Computed values

compound	symmetry	case	method	remark	result
Sn2Ge3Si3	Amm2	Al substituting for Sn, 1 in 8	optB88-vdW	doubtful: it includes the strain energy of another functional's geometry	substitutional energy -0.20 eV
BaCuGa3	#107	-	GGA-PBEsol	-	compression modulus 61 GPa